Computed values

At the r²SCAN level, CuAlSiSe4 [No. 82] (T = 600 K) shows a cubic forces at classical thermal displacements percent of harmonic of 25, a four phonon percent of heat carrying phonons scattering of 16 and a tunnelling percent of conductivity of 5.

At the r²SCAN level, Ba2Mg2B2TeO10 [Cmce] (at 300 K) shows a cubic forces at classical thermal displacements percent of harmonic of 14, a four phonon percent of heat carrying phonons scattering of 20 and a tunnelling percent of conductivity of 13.

At the r²SCAN level, SrGeN2 [C2/c] (at 300 K) shows a cubic forces at classical thermal displacements percent of harmonic of 14, a four phonon percent of heat carrying phonons scattering of 17 and a tunnelling percent of conductivity of 13.

At the r²SCAN level, aluminium arsenate [No. 65] (T = 300 K) shows a cubic forces at classical thermal displacements percent of harmonic of 10, a four phonon percent of heat carrying phonons scattering of 3 and a tunnelling percent of conductivity of 1.

According to r²SCAN, CuPdO2 [No. 53] (T = 600 K) has a cubic forces at classical thermal displacements percent of harmonic of 22, a four phonon percent of heat carrying phonons scattering of 19 and a tunnelling percent of conductivity of 1.

According to r²SCAN, LaV3O9 [No. 11] (T = 300 K) has a cubic forces at classical thermal displacements percent of harmonic of 14, a four phonon percent of heat carrying phonons scattering of 14 and a tunnelling percent of conductivity of 20.

According to r²SCAN, LiMgPdSn-type TiFeCoAl (T = 600 K) has a cubic forces at classical thermal displacements percent of harmonic of 12, a four phonon percent of heat carrying phonons scattering of 13 and a tunnelling percent of conductivity of 0.00.

At the r²SCAN level, alabandite (manganese monosulfide) (T = 300 K) (remark: These force constants put the top of the spectrum at 303 cm⁻¹, where frozen waves give 320, so the fit is doubtful) shows a cubic forces at classical thermal displacements percent of harmonic of 23, a four phonon percent of heat carrying phonons scattering of 27 and a tunnelling percent of conductivity of 3.

At the r²SCAN level, PrHo3S6 [No. 11] (T = 300 K) shows a cubic forces at classical thermal displacements percent of harmonic of 17, a four phonon percent of heat carrying phonons scattering of 5 and a tunnelling percent of conductivity of 6.

According to r2SCAN+rVV10, W3MoS8 [No. 187] (T = 600 K) has a cubic forces at classical thermal displacements percent of harmonic of 17, a four phonon percent of heat carrying phonons scattering of 10 and a tunnelling percent of conductivity of 0.00.

At the r2SCAN+rVV10 level, Ga4BiAs3 [No. 38] (T = 600 K) shows a cubic forces at classical thermal displacements percent of harmonic of 24, a four phonon percent of heat carrying phonons scattering of 22 and a tunnelling percent of conductivity of 2.

At the r²SCAN level, hafnium titanate [No. 2] (T = 300 K) shows a cubic forces at classical thermal displacements percent of harmonic of 13, a four phonon percent of heat carrying phonons scattering of 4 and a tunnelling percent of conductivity of 8.

According to r2SCAN+rVV10, ZnSiP [No. 8] (T = 600 K) has a cubic forces at classical thermal displacements percent of harmonic of 24, a four phonon percent of heat carrying phonons scattering of 33 and a tunnelling percent of conductivity of 3.

At the r2SCAN+U level, AgMgCrF6 [No. 163] (T = 300 K) shows a cubic forces at classical thermal displacements percent of harmonic of 19, a four phonon percent of heat carrying phonons scattering of 15 and a tunnelling percent of conductivity of 14.

According to r2SCAN+rVV10, AuSbSe [No. 8] (T = 300 K) has a cubic forces at classical thermal displacements percent of harmonic of 21, a four phonon percent of heat carrying phonons scattering of 13 and a tunnelling percent of conductivity of 1.

At the r²SCAN level, YOF [P21/c] (at 300 K) shows a cubic forces at classical thermal displacements percent of harmonic of 14, a four phonon percent of heat carrying phonons scattering of 11 and a tunnelling percent of conductivity of 5.